Calculated properties

am-SiO2 with a surface OH concentration of 4.1 per nm², C atom (in C4H10OSi; bonded to 2 H, C and Si) of the adsorbed product of the step O-H* + O-Si(nPr)(OMe)2* → (O)2Si(nPr)(OMe)* + MeOH (earlier: Si(nPr)(OMe)3 binds at O-H and loses OMe as MeOH), surface concentration Γ = 0.69 nm⁻²; r2SCAN ΔSCF on r2SCAN+rVV10 geometries (remark: its lab check passed, but had no case like this; one small patch, and a learned potential made the glass; the surface is metastable, as it has a lower form; the product may have lower forms); C 1s core-level binding energy (CLBE, from the surface's pre-adsorption vacuum level, aligned to one measured peak) 290.22 eV